When a Si dangling bond (backed by two Si and one O) near the interface of SiO2 on Si(001) (model 3) (0.7 Å into the Si from interface 2, total charge 0, reaction: Si• + H2 → Si-H + H) is calculated with HISS (remark: one path at one site in one model; the same calculation in HSE06 missed its lab check), the reaction energy referenced to isolated reactants, with the products fully separated is 1.13 eV.

When a N3≡Si• dangling bond near the Si3N4/GaN(1-100) interface (5.0 Å into the amorphous Si3N4 from interface 2, total charge 0, reaction: Si• + H2 → Si-H + H) is calculated with HISS (remark: one path at one site in one model; the bonds that change differ from those named; an end point may not be fully relaxed; not checked against measurements), the reaction energy referenced to isolated reactants, with the products fully separated is 0.65 eV.